formula, system, theory, remark, result
*CH3 + *O → *CH2 + *OH on Ir(100), -, harmonic transition-state theory on RPBE//rev-vdW-DF2, a lower minimum lies just before the saddle, log10 of the forward rate constant in site⁻¹ s⁻¹ at 200 °C and unit coverages 4.7; log10 of the forward rate constant in site⁻¹ s⁻¹ at 300 °C and unit coverages 6.2; log10 of the forward rate constant in site⁻¹ s⁻¹ at 400 °C and unit coverages 7.2
reaction Rh(cod)(Cp)* → Rh(cyclo[CCHCHCHCH])(cod)* + H* on Rh(211) precovered with 1.1 (Cp) per nm², "1.78 nm² cell, cod: 1,5-cyclooctadiene", harmonic transition-state theory on optB88-vdW//rev-vdW-DF2, "the same calculation in rev-vdW-DF2 missed its lab check on clean surfaces' barriers; an adsorbate's ring lies on the surface, and has nearly left its metal; may be too fast, as any rise to the separated fragments isn't counted", lg(k_fwd/s⁻¹) at 200 °C 7.9; lg(k_fwd/s⁻¹) at 300 °C 8.9; lg(k_fwd/s⁻¹) at 400 °C 9.6
the reaction SiH3CH3* → CH3* + SiH3* on Si-terminated TaSi2(10-12) precovered with 11.8 Si per nm², 1.53 nm² cell, harmonic transition-state theory on rev-vdW-DF2, this method missed its lab check on clean surfaces' barriers, "lg(k_fwd/s⁻¹) at 200 °C -4.8; lg(k_fwd/s⁻¹) at 300 °C -1.9; lg(k_fwd/s⁻¹) at 400 °C 0.1; log₁₀(k_−1/s⁻¹), reverse step, per site with θ = 1 for each reacting adsorbate, T = 300 °C -11.4; log10 of the reactive uptake coefficient per gas-surface collision at T = 300 °C -13.7"
reaction HfCp(NH)Cl* → HfCpCl* + NH* on Hf/N-terminated HfN(100), -, harmonic transition-state theory on r²SCAN+rVV10//rev-vdW-DF2, the same calculation in rev-vdW-DF2 missed its lab check on barriers, "lg(k_fwd/s⁻¹) at 200 °C -9.2; lg(k_fwd/s⁻¹) at 300 °C -5.2; lg(k_fwd/s⁻¹) at 400 °C -2.5; log₁₀(k_−1/s⁻¹), reverse step, per site with θ = 1 for each reacting adsorbate, T = 300 °C 7.3"
"transfer of one hydrogen atom from SiH3CH3* to the surface, leaving SiH2CH3*, on CoSi(100) (Co/Si-terminated, 4.3 preadsorbed PF3/nm²)", supercell area of 1.17 nm², harmonic transition-state theory on optB88-vdW//rev-vdW-DF2, the same calculation in rev-vdW-DF2 missed its lab check on clean surfaces' barriers, "lg(k_fwd/s⁻¹) at 200 °C 10.4; lg(k_fwd/s⁻¹) at 300 °C 10.8; lg(k_fwd/s⁻¹) at 400 °C 11.1; log₁₀(k_−1/s⁻¹), reverse step, per site with θ = 1 for each reacting adsorbate, T = 300 °C 12.3; log10(s_r) at 300 °C, with s_r the reactive sticking coefficient without blocking by the layer 0.0"
reaction Ti(CH3)2(Cp)* → Ti(CH3)2* + (Cp)* on N/Ti-terminated TiN(100), -, harmonic transition-state theory on optB88-vdW//rev-vdW-DF2, the same calculation in rev-vdW-DF2 missed its lab check on barriers; the saddle has no imaginary mode on a rigid slab, "lg(k_fwd/s⁻¹) at 200 °C -2.2; lg(k_fwd/s⁻¹) at 300 °C 0.6; lg(k_fwd/s⁻¹) at 400 °C 2.7; log₁₀(k_−1/s⁻¹), reverse step, per site with θ = 1 for each reacting adsorbate, T = 300 °C 8.6"
bond scission in SiH(CH3)3* to give SiH(CH3)2* and CH3* on Mo(110) with a pre-existing (CH3)3CN adlayer of density 2.9 nm⁻², supercell area of 1.75 nm², harmonic transition-state theory on r²SCAN+rVV10//rev-vdW-DF2, "the same calculation in rev-vdW-DF2 missed its lab check on clean surfaces' barriers; only an estimate, as no saddle converged; may be too fast, as any rise to the separated fragments isn't counted", "lg(k_fwd/s⁻¹) at 200 °C 3.0; lg(k_fwd/s⁻¹) at 300 °C 4.3; lg(k_fwd/s⁻¹) at 400 °C 5.2; log10(s_r) at 300 °C, with s_r the reactive sticking coefficient without blocking by the layer -8.5"
the reaction Al(N(CH3)2)3* → Al(N(CH3)2)2* + N(CH3)2* on Al/Ni-terminated NiAl(110) precovered with 2.4 dmap per nm², "1.64 nm² cell, dmap: 1-dimethylamino-2-propoxide", harmonic transition-state theory on r²SCAN+rVV10//rev-vdW-DF2, "the same calculation in rev-vdW-DF2 missed its lab check on clean surfaces' barriers; the surface itself rearranges; the layer rearranges into a higher form than its reference, and a lower one may exist; the layer has a lower arrangement that the search missed; may be too fast, as any rise to the separated fragments isn't counted", lg(k_fwd/s⁻¹) at 200 °C 4.8; lg(k_fwd/s⁻¹) at 300 °C 6.3; lg(k_fwd/s⁻¹) at 400 °C 7.4
CHCHC* → CHC* + CH* on the Mo/Si-terminated tetragonal MoSi2(110) surface, -, harmonic transition-state theory on rev-vdW-DF2, this method missed its lab check on barriers, "lg(k_fwd/s⁻¹) at 200 °C -7.0; lg(k_fwd/s⁻¹) at 300 °C -3.4; lg(k_fwd/s⁻¹) at 400 °C -0.8; log₁₀(k_−1/s⁻¹), reverse step, per site with θ = 1 for each reacting adsorbate, T = 300 °C -2.6"
ZrI2* → ZrI* + I* on the Al-terminated D0₂₃ ZrAl3(110) surface, -, harmonic transition-state theory on rev-vdW-DF2, this method missed its lab check on barriers, "lg(k_fwd/s⁻¹) at 200 °C 5.5; lg(k_fwd/s⁻¹) at 300 °C 6.6; lg(k_fwd/s⁻¹) at 400 °C 7.4; log₁₀(k_−1/s⁻¹), reverse step, per site with θ = 1 for each reacting adsorbate, T = 300 °C 7.8"
Cl transfer from Al(N(CH3)2)2Cl* to the Al/Ru-terminated RuAl(110) surface to give Al(N(CH3)2)2* and Cl*, -, harmonic transition-state theory on RPBE//rev-vdW-DF2, -, "lg(k_fwd/s⁻¹) at 200 °C 8.0; lg(k_fwd/s⁻¹) at 300 °C 8.9; lg(k_fwd/s⁻¹) at 400 °C 9.6; log₁₀(k_−1/s⁻¹), reverse step, per site with θ = 1 for each reacting adsorbate, T = 300 °C 13.1; log10 of the reactive uptake coefficient per gas-surface collision at T = 300 °C -1.4"
the reaction Ta(CH3)2Cl2* → Ta(CH3)Cl2* + CH3* on N-terminated ε-TaN(10-11), -, harmonic transition-state theory on optB88-vdW//rev-vdW-DF2, the same calculation in rev-vdW-DF2 missed its lab check on barriers; an earlier saddle may be higher, "lg(k_fwd/s⁻¹) at 200 °C 11.7; lg(k_fwd/s⁻¹) at 300 °C 12.1; lg(k_fwd/s⁻¹) at 400 °C 12.4; log₁₀(k_−1/s⁻¹), reverse step, per site with θ = 1 for each reacting adsorbate, T = 300 °C 4.0"